(11-1) TlSb3S5 surface (P21/c) by r²SCAN+rVV10 => VBM depth below vacuum 5.39 eV